Calculated properties

- CuAgSn8 [C222, orthorhombic]: HISS mean density of states in a window of roughly ±0.2 eV centred on EF 0.400 states/eV per atom
- ZrAuCuAl [F-43m, cubic]: DFT (PBEsol) single-crystal elastic constant C44 43.97 GPa, Drude plasma energy ħω_p averaged over directions 5.134 eV, product of resistivity and electron mean free path, averaged over directions 13.31 10⁻¹⁶ Ω m², Poisson's ratio from the Hill-averaged bulk and shear moduli 0.409, longitudinal wave velocity of the polycrystalline aggregate 4.389 km/s, polycrystalline shear wave velocity 1.719 km/s
- Ge5SSe2Te2 [R3m, rhombohedral], ε_biax = +1% in the (0001) plane: DFT-LDA computed direct band gap 0.551 eV
- LaRu2Si2N [I4/mmm], -3% uniaxial strain along [110]: r2SCAN+SOC cell volume per atom 15.8 Å3/atom
- Hf2ZrPtSe7Te [Pm, monoclinic]: PET-OMAD-S (machine-learned potential) (remark: doubtful: it includes the strain energy of another functional's geometry) enthalpy of mixing ΔH_mix from the Pm end members Hf2Zr2Se7Te and Hf2Pt2Se7Te 22.34 meV/atom
- Sr2SnPbSi [Pm, monoclinic]: PET-MAD-S 1.6 (machine-learned potential) (remark: without LO-TO splitting) highest Γ-point phonon frequency 284 1/cm
- Pt2CuZn [P4/mmm, tetragonal]: MACE-MPA-0 (machine-learned potential) compression modulus 170 GPa
- ScTlSnBr6 [P312, trigonal], +0.75% strain applied along the [1-100] axis: r2SCAN meta-GGA direction-averaged optical dielectric constant 4.139, direction-averaged n(0) 2.034
- ScB2C2 [I4/mcm, tetragonal]: PET-MAD-S 1.6 (machine-learned potential) (remark: without LO-TO splitting) highest Γ-point phonon frequency 1368 1/cm
- In4AlPAs4 [R3m]: DFT (PBEsol) cell volume per atom 26.5 Å3/atom
- ScGaAl2N4 [P-42m, tetragonal], ε_biax = +1.5% in the (001) plane: HSE06 hybrid DFT computed direct band gap 4.552 eV
- Ga2AlB2N5 [Cm, monoclinic]: HSE06 hybrid DFT heat of formation -0.76 eV/atom